| crystal | system | functional | remark | initial-state Zn 1s binding-energy shift (relative to its element's mean in the defect-free film) [eV] | initial-state Zn 1s binding-energy shift (relative to the same atom without the defect) [eV] |
|---|---|---|---|---|---|
| amorphous phase of InGaZnO<sub>4</sub> (3 K/ps quench) | Zn atom (bonded to 4 O; 3.59 Å from the defect) at interstitial H (charge +1; as a hydroxyl; nearest metals Zn at 2.4 Å, In at 2.7 Å, Zn at 2.9 Å, Ga at 3.0 Å and Zn at 3.0 Å) | DFT-r2SCAN | not checked against measurements; a learned potential made the glass; includes a lasting rearrangement of the glass; without the cell's charged background, about 0.2 eV higher per unit of positive charge; with the core hole its sign may differ | -0.10 | -0.03 |
| amorphous In-Ga-Zn-O (In:Ga:Zn = 1:1:4) | Zn atom (bonded to 4 O; 3.85 Å from the defect) at interstitial H (charge +1; as a hydroxyl; nearest metals Zn at 2.5 Å, Zn at 2.5 Å, Zn at 2.6 Å, Zn at 2.7 Å and Ga at 3.2 Å) | DFT-r2SCAN | not checked against measurements; a learned potential made the glass; without the cell's charged background, about 0.2 eV higher per unit of positive charge; with the core hole its sign may differ | 0.24 | 0.03 |
| amorphous In-Zn mixed oxide with a molar In-to-Zn ratio of 1:1 | Zn atom (bonded to 4 O; 3.88 Å from the defect) at interstitial H (charge -1; as H on metal; nearest metals Zn at 1.7 Å, In at 1.8 Å, Zn at 2.5 Å, In at 2.8 Å and Zn at 3.3 Å) | DFT-r2SCAN | not checked against measurements; a learned potential made the glass; usually not the lowest form at this charge; without the cell's charged background, about 0.2 eV higher per unit of positive charge; with the core hole its sign may differ | 0.20 | 0.00 |
| amorphous In-Ga-Zn-O (In:Ga:Zn = 4:2:3) | Zn atom (bonded to 4 O; to 5 O without the defect; 2.26 Å from the defect) at an O vacancy holding one H (charge +1; as H on metal; the missing O was bonded to 3 In and 1 Zn; nearest metals In at 2.1 Å, In at 2.3 Å, Zn at 2.3 Å, In at 2.4 Å and Zn at 3.2 Å) | DFT-r2SCAN | not checked against measurements; a learned potential made the glass; without the cell's charged background, about 0.2 eV higher per unit of positive charge; with the core hole its sign may differ | -0.06 | 0.47 |
| amorphous In-Ga-Zn oxide (In:Ga:Zn = 5:1:6) | Zn atom (bonded to 5 O; 3.06 Å from the defect) at interstitial H (charge -1; as a hydroxyl; nearest metals In at 2.2 Å, Zn at 2.4 Å, Zn at 2.5 Å, In at 2.5 Å and In at 2.9 Å) | DFT-r2SCAN | not checked against measurements; a learned potential made the glass; metals trap two of the electrons, and in HSE06 such forms are almost never as stable as charge +1; includes a lasting rearrangement of the glass; without the cell's charged background, about 0.2 eV higher per unit of positive charge; with the core hole its sign may differ | -0.27 | 0.04 |
| amorphous In-Ga-Zn-O (In:Ga:Zn = 2:1:1) | Zn atom (bonded to 4 O; to 5 O without the defect; 3.50 Å from the defect) at an O vacancy holding one H (charge -1; as H on metal; the missing O was bonded to 2 In and 1 Ga; nearest metals In at 1.9 Å, Ga at 2.1 Å, In at 2.3 Å, Zn at 2.7 Å and Zn at 3.2 Å) | DFT-r2SCAN | not checked against measurements; a learned potential made the glass; it may ionize in a larger cell; metals trap two of the electrons, and in HSE06 such forms are almost never as stable as charge +1; without the cell's charged background, about 0.2 eV higher per unit of positive charge; with the core hole its sign may differ | -0.03 | 0.01 |
| amorphous In-Ga-Zn oxide (In:Ga:Zn = 1:1:2) | Zn atom (bonded to 4 O; 3.99 Å from the defect) at interstitial H (charge -1; as a hydroxyl; nearest metals Zn at 2.6 Å, Zn at 2.6 Å, Ga at 2.6 Å, Ga at 2.6 Å and In at 2.9 Å) | DFT-r2SCAN | not checked against measurements; a learned potential made the glass; metals trap two of the electrons, and in HSE06 such forms are almost never as stable as charge +1; includes a lasting rearrangement of the glass; without the cell's charged background, about 0.2 eV higher per unit of positive charge; with the core hole its sign may differ | -0.24 | -0.16 |
| amorphous In-Ga-Zn-O (In:Ga:Zn = 1:3:6) | Zn atom (bonded to 4 O; 3.59 Å from the defect) at an O vacancy (charge 0; the missing O was bonded to 1 In, 2 Ga and 1 Zn; nearest metals Ga at 1.6 Å, Ga at 1.7 Å, Zn at 1.8 Å, In at 2.8 Å and Ga at 3.2 Å) | DFT-r2SCAN | not checked against measurements; a learned potential made the glass; with the core hole its sign may differ | 0.59 | 0.36 |